Calculated properties

RPBE on r2SCAN geometries run on NbN in P-6m2, diffusion of interstitial Ta (remark: not checked against measurements; the whole cell distorts, so it may depend on the cell's size; a lower path may be missing) finished: migration barrier (along [001]) = 3.07 eV, migration barrier (in all three dimensions) = 3.17 eV, solution energy at the highest saddle (against bulk Ta) = 13.51 eV
optB86b-vdW on r2SCAN geometries run on PtAl2 in Fm-3m, Ge diffusing by the vacancy mechanism, substituting for Al, as a complex with a vacant Al site (remark: not checked against measurements; activation energies built on it missed their lab check) finished: migration barrier (in all three dimensions) = 1.11 eV, top of the highest hop in which the guest moves (above the lowest guest-vacancy pair) = 1.11 eV
RPBE run on cubic ZrN, Zr-vacancy-assisted migration of Zr-site Sn, path: the lowest for long-range travel (remark: not checked against measurements) finished: migration barrier = 3.50 eV
r2SCAN meta-GGA run on diffusion of the pair of substitutional W and a vacancy on Al sites along the Σ5 (310)[001] symmetric tilt grain boundary in L12 Al3Sc (remark: not checked against measurements) finished: migration barrier (along [001]) = 3.05 eV, migration barrier (along [1-30]) = 4.43 eV, migration barrier in the easiest direction minus the bulk's = 0.72 eV, migration barrier in the easiest direction minus the bulk's, plus the segregation energy = -1.86 eV
DFT (PBEsol) run on diffusion of the substitutional Zn–V_Al complex along the [1-10]-axis Σ3 (111) symmetric tilt grain boundary of IrAl (CsCl type) (remark: not checked against measurements) finished: migration barrier (along [1-10]) = 1.17 eV, migration barrier (along [11-2]) = 1.17 eV, migration barrier in the easiest direction minus the bulk's = -1.36 eV, migration barrier in the easiest direction minus the bulk's, plus the segregation energy = 0.60 eV
HSE06 hybrid DFT run on BN in F-43m, diffusion of interstitial K, path: the lowest for long-range travel, charge +1 (remark: not checked against measurements) finished: migration barrier = 1.56 eV
DD-r2SCAN run on zinc-blende GaP, diffusion of interstitial Ge, path: the lowest for long-range travel, charge 0 (remark: not checked against measurements) finished: migration barrier = 0.98 eV
r2SCAN meta-GGA run on Os in P6_3/mmc, Sc diffusing by the vacancy mechanism, substituting for Os, as a complex with a vacant Os site (remark: not checked against measurements) finished: migration barrier (within the (001) plane) = 3.14 eV, upper bound on the migration barrier (in all three dimensions) = 3.24 eV, top of the highest hop in which the guest moves (above the lowest guest-vacancy pair) = 1.11 eV, solute-vacancy binding energy (positive if they attract) = 0.39 eV
DFT (PBEsol) run on zinc-blende GaAs in F-43m, As-vacancy-assisted migration of As-site Se, path: the lowest for long-range travel, charge +2 (remark: the pair may not be bound) finished: migration barrier = 1.97 eV
HSE06 hybrid DFT run on C-type Y2O3, diffusion of interstitial Be, path: the lowest for long-range travel, charge +2 (remark: not checked against measurements) finished: migration barrier = 2.12 eV
r2SCAN meta-GGA run on diffusion of the interstitial Cu along the Σ7 (321)[-111] symmetric tilt grain boundary in rock-salt TiN (remark: not checked against measurements; a path might leave an antisite behind; may depend on the cell's width) finished: migration barrier (along [1-45]) = 4.16 eV, migration barrier in the easiest direction minus the bulk's = 1.21 eV, migration barrier in the easiest direction minus the bulk's, plus the segregation energy = -4.54 eV
r2SCAN meta-GGA run on Ta2AlC in P6_3/mmc, diffusion of interstitial Au (remark: not checked against measurements) finished: migration barrier (within the (001) plane) = 0.42 eV, upper bound on the migration barrier (in all three dimensions) = 11.66 eV, solution energy at the highest saddle (against bulk Au) = 1.75 eV
PBEsol on r2SCAN geometries run on NbB2 in P6/mmm, W migration by the interstitial mechanism (remark: not checked against measurements; a lower path may be missing) finished: migration barrier (within the (001) plane) = 2.13 eV, migration barrier (in all three dimensions) = 2.64 eV, solution energy at the highest saddle (against bulk W) = 12.77 eV, migration barrier as a true interstitial, never resting on a host atom's site = 1.20 eV
PBEsol on r2SCAN geometries run on NiSi in Pnma, diffusion of interstitial Rh, lattice constants ordered as b < a < c (remark: not checked against measurements) finished: migration barrier (along [010]) = 2.76 eV, migration barrier (within the (001) plane) = 3.26 eV, upper bound on the migration barrier (in all three dimensions) = 3.26 eV, solution energy at the highest saddle (against bulk Rh) = 2.98 eV, energy of the true interstitial above the lowest form, where it takes a host atom's site = 1.71 eV, migration barrier as a true interstitial, never resting on a host atom's site = 1.51 eV
RPBE on r2SCAN geometries run on NbSi2 in P6_222, Ir diffusing by the vacancy mechanism, substituting for Nb, as a complex with a vacant Nb site (remark: not checked against measurements; an upper bound; activation energies built on it missed their lab check) finished: migration barrier (along [010]) = 4.77 eV, upper bound on the migration barrier (in all three dimensions) = 4.90 eV, top of the highest hop in which the guest moves (above the lowest guest-vacancy pair) = 4.07 eV
RPBE on r2SCAN geometries run on Ti2AlC in P6_3/mmc, diffusion of interstitial W (remark: not checked against measurements; a lower, disordered structure isn't counted; a lower path may be missing) finished: migration barrier (within the (001) plane) = 0.36 eV, upper bound on the migration barrier (in all three dimensions) = 6.16 eV, solution energy at the highest saddle (against bulk W) = 2.96 eV, migration barrier as a true interstitial, never resting on a host atom's site = 0.29 eV